When Sr2PdLiAs2 in P-6m2 (+1% uniaxial strain along [010]) is calculated with N12-SX, the electronic density of states near the Fermi level (within about 0.2 eV) is 0.240 states/eV per atom.
When L12 VPd3 ((001) biaxial strain, ε = -0.5%) is calculated with r2SCAN-L, the electronic density of states near the Fermi level (within about 0.2 eV) is 0.974 states/eV per atom, the spin polarization near EF is 75.15 %, the largest atomic spin magnetic moment is 1.531 μ_B, the E_strained − E_unstrained is 0.078 meV per atom and the average in-plane normal stress (+ tensile, − compressive) is -1.185 GPa.
When BaPt3Cu2 in P6/mmm (under uniaxial strain of -1.2% in the [0001] direction) is calculated with DFT (LDA), the electronic density of states near the Fermi level (within about 0.2 eV) is 0.541 states/eV per atom, the E_strained − E_unstrained is 1.741 meV per atom and the uniaxial tensile stress (negative in compression) is -2.293 GPa.
When ZnSe2 in Fm-3m is calculated with OFR2, the electronic density of states near the Fermi level (within about 0.2 eV) is 0.576 states/eV per atom and the mean magnitude of the group velocity on the Fermi surface is 8.924 10⁵ m/s.